First-principles data

Task: estimate the Tersoff (force field) result for O1 Zn1 (space group F-43m) (uniaxial strain ε = +3% along [111]).
Answer: strain energy Es 5.030 meV atom⁻¹ and uniaxial stress (+ tensile, − compressive) 4.703 GPa

Q: What does GLLB-SC give for F1 I1 Sr1 (space group P63/mmc)?
A: The electron effective mass is 0.47 m0.

Q: What does PBE give for Ti2YScO6 (space group P3m1) (at 3 GPa)?
A: The V/N is 11.2 A^3/atom.

Q: What does WC give for Mn5FeGe2 (space group Amm2)?
A: The N(E) within ~0.2 eV of EF is 0.821 states/eV per atom, the spin polarization near the Fermi level is 24.52 % and the largest on-site spin moment is 1.550 μB.

Q: What does PBE give for Mo1 N3 Ti2 (space group P-3m1) (lattice parameters set to HfTi2N3 values)?
A: The mean distance to the closest neighbouring atom is 2.166 Å and the mean bond length between the Mo site and its 6 nearest neighbours is 2.215 Å.

In the lab, Si3N4 (P63/m) shows a C33 of 600 GPa (β) and a C44 of 108 GPa (β, single crystal).
Task: estimate the GFN1-xTB (tight binding) result for β-Si3N4 (initially P63/m).
Answer: single-crystal elastic constant C33 377.7 GPa and single-crystal elastic constant C44 71.60 GPa

Task: estimate the MS2 result for Hf1 N5 Nb2 Zr2 (space group I4mm) (under 10 GPa).
Answer: N(E) within ~0.2 eV of EF 0.330 states/eV per atom

Q: What does AM05 give for Al7 Co2 Cu3 Ru2 (space group P4mm) ((001)-plane biaxial strain: +2.4%)?
A: The N(E) within ~0.4 eV of EF is 0.455 states/eV per atom and the largest on-site spin moment is 0.000 μB.